First-principles data

Task: estimate the PET-MAD-S 1.6 (machine-learned potential) result for trigonal Al4In2As5Sb [P3m1].
Answer: Hill shear modulus 31.50 GPa, isotropic Young's modulus in the Voigt–Reuss–Hill (VRH) scheme 80.60 GPa, elastic stiffness c11 105.0 GPa, elastic stiffness c12 44.00 GPa, elastic stiffness c13 30.13 GPa and elastic stiffness c33 129.9 GPa

Task: estimate the PET-OMat-S (machine-learned potential) result for triclinic Hf2AgCu3S4Se2 [P1].
Answer: Hill shear modulus 14.58 GPa, isotropic Young's modulus in the Voigt–Reuss–Hill (VRH) scheme 40.45 GPa, Poisson's ratio from the Hill-averaged bulk and shear moduli 0.387, longitudinal wave velocity of the polycrystalline aggregate 3.666 km/s, polycrystalline shear wave velocity 1.572 km/s and Θ_D (elastic) 188.5 K

Q: What does r2SCAN give for rhombohedral CuKF6 [R-3]?
A: The Hill shear modulus is 9.54 GPa, the isotropic Young's modulus in the Voigt–Reuss–Hill (VRH) scheme is 25.02 GPa, the elastic stiffness c11 is 38.52 GPa, the elastic stiffness c12 is 14.03 GPa, the elastic stiffness c13 is 10.55 GPa and the elastic stiffness c33 is 51.95 GPa.

Task: estimate the MACE-MPA-0 (machine-learned potential) result for trigonal AlIn5P3Sb3 [P3m1].
Answer: Hill shear modulus 18.81 GPa, isotropic Young's modulus in the Voigt–Reuss–Hill (VRH) scheme 50.24 GPa, elastic stiffness c11 79.60 GPa, elastic stiffness c12 36.76 GPa, elastic stiffness c13 33.06 GPa and elastic stiffness c33 94.12 GPa

Task: estimate the r2SCAN result for trigonal In2CN2O2 [P-3m1].
Answer: Hill shear modulus 21.27 GPa, isotropic Young's modulus in the Voigt–Reuss–Hill (VRH) scheme 60.89 GPa, elastic stiffness c11 186.2 GPa, elastic stiffness c12 132.7 GPa and elastic stiffness c13 115.2 GPa

Q: What does BEEF-vdW give for monoclinic P [P2/m]?
A: The Hill shear modulus is 16.25 GPa, the isotropic Young's modulus in the Voigt–Reuss–Hill (VRH) scheme is 39.65 GPa and the Poisson's ratio from the Hill-averaged bulk and shear moduli is 0.220.
Experimentally, P (plastic crystal phase) has a shear modulus of 1.8 GPa. Experimentally, P (white, I-43m) has a Young's modulus of 4.61 GPa and a Poisson's ratio of 0.335.

Task: estimate the MACE-MPA-0 (machine-learned potential) result for tetragonal Ru8Cr [I4/mmm].
Answer: Hill shear modulus 190.2 GPa, isotropic Young's modulus in the Voigt–Reuss–Hill (VRH) scheme 472.8 GPa, elastic stiffness c11 583.7 GPa, elastic stiffness c12 123.1 GPa, elastic stiffness c13 214.4 GPa and elastic stiffness c33 484.5 GPa

Q: What does PET-OMat-S (machine-learned potential) give for trigonal Ni2TiLaGe2 [P-3m1]?
A: The Hill shear modulus is 53.82 GPa, the isotropic Young's modulus in the Voigt–Reuss–Hill (VRH) scheme is 137.9 GPa, the elastic stiffness c11 is 209.0 GPa, the elastic stiffness c12 is 82.64 GPa, the elastic stiffness c13 is 55.24 GPa and the elastic stiffness c33 is 158.6 GPa.